Computed values

With DFT-r2SCAN, we obtain for Ba2Li2S5Th(010) surface in C2/m (8.4 Å film) a surface energy of 0.8 J/m2.